1. TaV2W2 (space group R-3m): DFT (r2SCAN) DOS at EF with SOC 1.04 per eV per atom, atomisation energy per atom including spin-orbit effects 6.43 eV per atom